DFT (r2SCAN) run on intermetallic Zr₄Al [I4/m, tetragonal] (remark: doubtful) finished: phonon resistivity ρ_ph perpendicular to c at T = 300 K = 121.5 μΩ cm, phonon-limited resistivity along the c axis at 300 K = 92.15 μΩ cm, electron-phonon coupling strength λ = 1.192, electron mean free path at 300 K = 1.367 nm
DFT-PBEsol run on In1 O2 S1 Ti4 [P6̄m2, hexagonal], at the lattice parameters of Ti₄InN₂S (remark: doubtful) finished: phonon resistivity ρ_ph perpendicular to c at T = 300 K = 87.43 μΩ cm, phonon-limited resistivity along the c axis at 300 K = 153.4 μΩ cm, electron-phonon coupling strength λ = 1.279, electron mean free path at 300 K = 1.264 nm
DFT (r2SCAN) run on IrRhCu2 [P4mm] finished: phonon resistivity ρ_ph perpendicular to c at T = 300 K = 15.10 μΩ cm, phonon-limited resistivity along the c axis at 300 K = 16.35 μΩ cm, electron-phonon coupling strength λ = 0.288, electron mean free path at 300 K = 7.263 nm
DFT (r2SCAN) run on ScHfC2 [P63/mmc] finished: phonon resistivity ρ_ph perpendicular to c at T = 300 K = 40.11 μΩ cm, phonon-limited resistivity along the c axis at 300 K = 14.80 μΩ cm, electron-phonon coupling strength λ = 0.613, electron mean free path at 300 K = 4.877 nm